Computed values

DFT-r2SCAN run on Sc5Ti3N8 (R-3m, rhombohedral), (01-12) facet (remark: on the Sc3TiN4 side of (01−12), next to N and Sc) finished: barrier to splitting adsorbed H2 in r2SCAN = 0.64 eV, barrier to splitting gaseous H2 in r2SCAN = 0.542 eV, energy of H2's fragments side by side in r2SCAN = 0.44 eV, transition-state energy for splitting H2 in r2SCAN = 0.54 eV
RPBE run on Ba6NiCu (P-31c), (10-10) surface finished: adsorption energy of H by RPBE = -0.44 eV, adsorption energy of CH3 by RPBE = 0.68 eV, adsorption energy of H less that of CH3 by RPBE = -1.12 eV
DFT-r2SCAN run on Ca2Pd5P2 (P4/mmm, tetragonal), (112) facet finished: surface energy = 1.14 J/m2
a learned potential, on slabs that it relaxed and DFT didn't run on calcium metaborate(I) finished: mean surface energy of the equilibrium shape, from slabs that a learned potential relaxed and DFT didn't = 0.77 J/m², share of the equilibrium shape on its main form of face, from slabs that a learned potential relaxed and DFT didn't = 33 %, flatness of the equilibrium shape, from slabs that a learned potential relaxed and DFT didn't = 1.65, elongation of the equilibrium shape, from slabs that a learned potential relaxed and DFT didn't = 1.096, sphericity of the equilibrium shape, from slabs that a learned potential relaxed and DFT didn't = 0.88
DFT-PBEsol run on Pd2Ag2Al (I4/mmm) finished: bulk modulus = 148 GPa
RPBE run on BaAgBi (P6_3/mmc, hexagonal), (10-12) facet (remark: on (10−12), next to Ag, Ba and Bi) finished: barrier to splitting adsorbed N2 in RPBE = 4.55 eV, barrier to splitting gaseous N2 in RPBE = 4.46 eV, energy of N2's fragments side by side in RPBE = 3.45 eV, transition-state energy for splitting N2 in RPBE = 4.464 eV
DFT-r2SCAN run on KVMoO6 (Pnma, orthorhombic) finished: density = 3.65 g/cm³, energy above competing phases = 19 meV/atom, cohesive energy = 5.47 eV/atom
the study of a defect (r²SCAN+rVV10, against HSE06's band edges) run on CdGa4Sb4S (R3m, rhombohedral), interstitial Na finished: defect's formation energy in mid-gap, under the growth that favours it = 0.92 eV, interstitial's formation energy in mid-gap, from its element = -0.33 eV
DFT-r2SCAN run on MgPdSn (F-43m), (331) surface finished: surface energy = 1.00 J/m2
DFT-r2SCAN run on Y3Rh2Au3 (P-62m, hexagonal) finished: volume = 20.7 Å³/atom
DFT-r2SCAN run on Sc39N34 (P-3m1) finished: energy of formation = -2.03 eV/atom
r²SCAN+rVV10 run on LiScSb (P4/nmm, tetragonal) finished: elongation of the equilibrium shape = 1.15, flatness of the equilibrium shape = 1, mean surface energy of the equilibrium shape = 0.807 J/m², formation energy of a 5 nm particle = -0.723 eV per atom
HSEsol run on FeTi16Sn3O40 (P1, triclinic) (remark: the magnetic order is undecided) finished: largest atomic moment = 3.25 μB, magnetisation = 0.08 T
DD-r²SCANH with spin-orbit coupling run on YSbSe3 (Pnma, orthorhombic) finished: excess of the least direct gap over the band gap by DD-r2SCANH = 0.03 eV
DFT-r2SCAN run on Ir6ZnAl5 (Cmmm, orthorhombic) finished: volume = 13.4 Å³/atom
DFT-r2SCAN run on Zr4AlSi (I422, tetragonal) finished: density = 5.76 g/cm³, energy above competing phases = 17 meV/atom, cohesive energy = 5.77 eV/atom, states at Fermi level = 0.75 per eV per atom